Simulation summary

Calculations on an N dangling bond (backed by three Ga) near the interface of Al2SiO5 on GaN(0001) (1.0 Å into the GaN from interface 2, the N face, (000-1), of GaN against Al2SiO5, total charge +1, reaction: N-H + H on an anion → bare N + H2) with HSE06 (remark: one path at one site in one model; not checked against measurements) yield an energy of the initial state relative to the neutral dangling bond alone, H2 in the gas and a hole at the valence edge of GaN of -4.84 eV.